At the r2SCAN+rVV10+SOC level, Zr-site Sc (ScZr) (site 2 of 2) in N7NbTi2Zr4 in R-3m, no. 166 (doped with 8.33% scandium) shows a density of states within about 0.4 eV of the Fermi level of 0.357 states/eV per atom.
According to LDA (VWN), Nb-site Mn (MnNb) (site 1 of 3) in MoNb5 in P4/mmm, no. 123 (1/20 substitution) has a density of states within about 0.4 eV of the Fermi level of 1.115 states/eV per atom.
At the r2SCAN+rVV10 level, a neutral Cu vacancy (7-fold site) in Ca3Cu7Ga2 in C2/m (36-atom cell) shows a density of states within about 0.4 eV of the Fermi level of 0.443 states/eV per atom.
At the DFT (r2SCAN) level, AuCu3In in C2/c, no. 15 shows a density of states within about 0.4 eV of the Fermi level of 0.265 states/eV per atom.